First-principles data

Calculations on P at the Σ9 (221)[1-10] symmetric tilt grain boundary in fcc Rh (most stable interstitial site, one solute atom per 0.87 nm²) with r2SCAN (remark: this method missed its lab check) yield an impurity segregation energy with respect to the substitutional position in bulk Rh (negative = attractive) of -1.75 eV.
Calculations on Ru at the coincidence interface of Rh(111) with O-terminated α-quartz SiO2(0001) (one solute atom per 0.81 nm², matched at 13:4 surface cells, rotated by 13.9°, SiO2 strained by -1.5% and -1.5%) with RPBE (remark: not checked against measurements; an idealized interface, with no sites tried inside the SiO2) yield a solute binding energy at the most stable site relative to a substitutional site in bulk Rh, negative if bound of -0.27 eV.